Calculated properties

cubic NaCaP(110) in F-43m, thickness t = 9.5 Å / optB88-vdW / electron affinity: 2.79 eV
tetragonal LaScGa2 in P4/mmm, neutral La_{Ga} defect, 32-site supercell, all Δμ = 0 relative to the elemental phases / r2SCAN+SOC (remark: doubtful: it includes the strain energy of another functional's geometry) / formation energy: 1.88 eV
CrGe, (10-10) film, about 12 Å thick, with Pb for the outermost Ge / BEEF-vdW (remark: doubtful) / magnetic moment: 0.14 μB/atom
FrZnAs in P-6m2, (11-20) surface, 4.2 Å film / hybrid DFT (HSE06) / surface energy: 0.23 J/m2
tetragonal NiIn3 in P4_2/mnm / SevenNet-0 (machine-learned potential) / elastic constant C44: 9.89 GPa / Poisson's ratio (Hill average): 0.430 / longitudinal speed of sound in a polycrystal: 3.279 km/s / transverse speed of sound in a polycrystal: 1.147 km/s / elastic Debye temperature: 139.1 K
tetragonal ordered Sn0.125Ge0.875 in P-4m2, neutral V_{Ge} defect (site 4 of 4), 32-atom cell, Sn-rich growth conditions / r2SCAN+SOC (remark: doubtful: it includes the strain energy of another functional's geometry) / formation energy: 2.81 eV
tetragonal Cs2RbNbOF5 in I4mm / SevenNet-0 (machine-learned potential) (remark: without LO-TO splitting) / highest zone-center phonon: 857 cm-1
trigonal MoRhCo2(11-20) in P3m1, thickness t = 4.0 Å / DFT (PBEsol) / work function: 4.44 eV
BaCaSb in P4/nmm, (001) surface, 17.6 Å film / optB86b-vdW (remark: doubtful: it includes the strain energy of another functional's geometry) / surface energy: 0.39 J/m2
MgAgInSe3 in Cm, (010) surface, 4.2 Å film / LAK (remark: doubtful: it includes the strain energy of another functional's geometry) / surface energy: 0.36 J/m2
AgSn5 in Fmmm, neutral Sn-on-Ag antisite, 24-atom cell / HISS / density of states within about 0.4 eV of the Fermi level: 0.393 states/eV per atom
ZrRhSn in P-62c, Ag substituting for Rh (9-fold site), 1 in 12 / r2SCAN+SOC (remark: doubtful: it includes the strain energy of another functional's geometry) / substitution energy: 2.43 eV